Formula	Symmetry	Case	observed	Method	Remark	Result
BiNi₂InO₆	R3	-	-	r2SCAN+rVV10	-	degree of elongation of the equilibrium particle shape 1; ECS flatness 1.03; Wulff area fraction of the main facet family 42 %; weighted surface energy of the Wulff shape 1.313 J m⁻²; energy of formation of a 5 nm nanocrystal -1.212 eV atom⁻¹; sphericity of the equilibrium crystal shape 0.93
MgAlO(PO4)	Pnnm	-	-	r2SCAN	-	net magnetization 0.00 μB per atom
calcite-type gallium orthoborate	-	no spin	-	HSE06	-	heat of formation -2.23 eV atom⁻¹
MoRu₃	P6̄m2	Hᵢ center	-	r2SCAN	-	binding energy of a single interstitial H atom 0.07 eV; volume change on inserting one H atom 1.9 Å3; Δμ_tot of the cell upon incorporation of a single H atom 0.00 μB
Sc₅GaS₄	I4/m	-	-	r2SCAN+rVV10	-	shear elastic modulus 65 GPa; tensile modulus 160 GPa
cubic perovskite BaNbO3	Pm-3m	(310) surface	-	r2SCAN+rVV10	-	specific surface energy 1.70 J m⁻²
BaCdOTe	P6₃mc	-	-	HSE06+D3	-	net magnetization 0.00 μB per atom
Mg₂PtCu₃(0001) surface	R3̄m	-	-	r2SCAN	-	specific surface energy 1.56 J m⁻²
TiCoGa₅(112) surface	P4/mmm	-	-	r2SCAN	on (112), C next to Co, O to Co and Ga	energy barrier for CO₂ dissociation from the molecularly adsorbed state (r²SCAN) 0.45 eV; E_ads(dissociated CO₂, adjacent fragments, r2SCAN) -0.55 eV
CoGa2S4	I-4	-	-	r2SCAN+rVV10	-	maximum on-site magnetic moment 2.33 μB; net magnetization 0.00 T; energy by which FM order is favored over the best competing order -10 meV per magnetic atom
SnB4O7	Pmn21	-	density 4.44 g/cm³ (β, calculated from X-ray cell)	PBEsol	-	crystallographic density Dx 4.46 g/cm3; formation energy with respect to competing phases -23 meV per atom
Mo₃N₂(101̄7) surface	R3̄m	-	-	PBEsol	-	specific surface energy 2.86 J m⁻²
LuBi₁₅Zr₈O₄₀	P1	-	-	r2SCANh	-	net magnetization 0.00 μB per atom
Cu₁₆Cd₇NiSn₈S₃₂	Fmm2	-	-	r2SCANh	-	atomic volume 21.0 Å^3/atom
LiGaGe₂Se₆	Cc	-	LiGaGe2Se6 (orthorhombic, Fdd2): density 4.384 g/cm³ (93 K, X-ray density)	r2SCAN	-	crystallographic density Dx 4.25 g/cm3; formation energy with respect to competing phases 12 meV per atom; cohesive energy 3.33 eV atom⁻¹
Cd31MnO16Te16	C2	-	-	r2SCAN	-	atomic volume 23.7 Å^3/atom
CaPd₃As₂(001) surface	C2/m	-	-	r2SCAN	-	specific surface energy 1.01 J m⁻²
KPtN	P4₂/mmc	-	-	r2SCAN	-	calculated VBM–CBM gap 0.00 eV
Cd3ZnSe4	P-43m	-	-	G0W0 with the Wannier-Mott model (from r2SCAN)	with the binding by the Wannier-Mott model	calculated optical energy gap from BSE on top of G0W0 1.86 eV; lowest direct exciton energy (G0W0+BSE) 1.86 eV
cristobalite-type boron orthophosphate	I4̄	-	-	r2SCAN	-	shear elastic modulus 66 GPa; tensile modulus 148 GPa
Nb₃V	Fm3̄m	-	-	r2SCAN	-	maximum on-site magnetic moment 1.58 μB; net magnetization 0.00 T; magnitude of the spin polarisation of the Fermi-level density of states 0.00 %; energy by which FM order is favored over the best competing order -51 meV per magnetic atom
Ti₂CN	P4/mmm	-	-	PBEsol	-	net magnetization 0.00 μB per atom
Y₂Cu₂Zn(112) surface	Immm	-	-	r2SCAN	-	work function Φ 3.51 eV
BiVO4	Pbcn	-	-	r2SCAN	-	calculated VBM–CBM gap 2.78 eV